## IrReHf2(211) surface (Fm-3m)
r2SCAN meta-GGA results
electron work function: 3.7 eV

## Ta16Zn7AgO48 (Cm)
r²SCANh results
V/N: 12 Å^3/atom

## Ta2Si3N6 (R-3m)
r2SCAN meta-GGA results
V/N: 10 Å^3/atom

## wolframite InTaO4 (P2/c)
HSE06 hybrid DFT results
n-type Fermi surface complexity factor Nv*K* from HSE06: 2.2
HSE06 conduction-band effective mass in the light-mass direction: 0.70 mₑ
HSE06 electron effective mass along the heaviest direction: 2.17 mₑ
HSE06 minimum direct CB1–CB2 splitting near the CBM: 0.13 eV
assured HSE06 conduction-band complexity factor: 2.2
assured conduction-band density of states effective mass at the HSE06 level: 1.82 mₑ

## Ga3CuNi4(110) surface (Im-3m), slab: large
r2SCAN meta-GGA results
r²SCAN ΔE_ads(H): -0.63 eV
CH3 adsorption energy using the regularized-restored SCAN (r²SCAN) functional: 0.61 eV
atomic hydrogen adsorption energy minus CH3 adsorption energy from the r²SCAN meta-GGA: -1.24 eV

## Ba2Co7As24 (R-3)
DFT-LDA results
ΔEf: -0.4 eV atom⁻¹

## MnN (R-3c)
r2SCAN meta-GGA results
crystal density: 4.37 g/cm3
decomposition energy ΔEd (compound minus competing phases): 185 meV/atom
cohesive energy of the solid: 4.41 eV atom⁻¹
density of states at the Fermi energy: 0.44 per eV per atom

## Cu5Ni11Ba4Cs4SiAs15 (P1)
r2SCAN meta-GGA results
ΔEf: -0.5 eV atom⁻¹

## Al4Zn5S11 (P1)
r2SCAN meta-GGA results
crystal density: 3.19 g/cm3
decomposition energy ΔEd (compound minus competing phases): 36 meV/atom
cohesive energy of the solid: 3.81 eV atom⁻¹

## LiY4GaSi2 (I4/mcm)
r2SCAN meta-GGA results
incompressibility: 65 GPa

## Mg2GeSeBrCl3 (P3m1)
HSE06 hybrid DFT results
calculated minimum direct energy gap: 3.18 eV
calculated SOC-corrected band gap: 2.83 eV

## ilmenite-type VCuO3 (R-3), hydrogen interstitial (H_i)
the study of a defect (r²SCAN, against HSE06's band edges) results
E_form (mid-gap Fermi level, growth conditions favoring the defect): 0.88 eV

## AlBeMgCuS4 (Pc)
HSEsol results
calculated bandgap: 4.0 eV

## Al2BiO3F3 (Pnma)
r²SCAN+D4 results
magnetization M: 0.0 μB/atom

## NbBiBa2O6 (Cmc2_1)
LAK results
ΔEf: -2.7 eV atom⁻¹

## MoSeS (Pnnm)
r2SCAN meta-GGA results
incompressibility: 38 GPa

## PtTe8 (R-3)
r²SCAN+rVV10 results
ΔEf: -0.1 eV atom⁻¹

## Ga3Ag7Mg2(11-20) surface (P-3m1)
RPBE results
remark: relaxed again to a volume 8% larger than its try's
DFT-RPBE adsorption energy E_ads of O: 0.16 eV
RPBE Ead(CO): -0.20 eV
ΔE_O* − ΔE_CO* from RPBE: 0.36 eV

## AgLi2SbS4 (I-42m)
r2SCAN meta-GGA results
ΔEf: -0.7 eV atom⁻¹

## ZrScCuBa3O7 (P4/nmm)
the study of doping limits (r²SCAN, against HSE06's band edges) results
p-type Fermi-level pinning energy above the valence-band maximum: 1.10 eV
CBM energy minus n-type Fermi-level pinning energy: 1.76 eV

## Be2NH3Te2 (Cmc2_1)
r²SCAN+rVV10 results
V/N: 15 Å^3/atom

## Fe3Re3V10Sb2 (Pmm2)
r2SCAN meta-GGA results
largest atomic magnetic moment: 2.57 μ_B
μ0M: 0.19 T
abs(P(EF)): 15 %

## CdAgTlTe2 (Pnma)
r²SCAN+rVV10 results
ΔEf: -0.3 eV atom⁻¹

## Cs4BeGa3Ti3O16As (P2_1), neutral oxygen vacancy (VO)
HSE06 hybrid DFT results
vacancy-induced change in total magnetic moment: 0.00 μ_B